Simulation summary

Task: estimate the HSE06 on r2SCAN geometries result for an O atom (bonded to 2 In and 1 Ga at 1.91 to 2.07 Å) in a-InGaZnO4 (pristine, quenched model 7) (remark: such values missed their lab check; a learned potential made the glass).
Answer: nuclear quadrupole coupling constant C_Q of ¹⁷O 4.18 MHz